crystal; case; method; remark; infrared intensity (per cell, field normal to the surface) [km/mol]
hydroxylated (101) face of α-cristobalite SiO₂ with 4.9 OH nm⁻² present as single silanols; "band of the Hf-O stretch of OH bonded to Hf (the higher in wavenumber of 2 such; one mode per cell) at the reacting site after the step O-HfCl2(OH)* + H2O → O-HfCl(OH)2* + HCl (earlier: HfCl4 binds at O-H and loses Cl as HCl, then H2O replaces the grafted group's Cl with OH, releasing HCl), cell covering 1.6 square nanometres"; PBEsol; "not checked against measurements; the product may have lower forms; less sure, as it couples to atoms that were held"; 5.4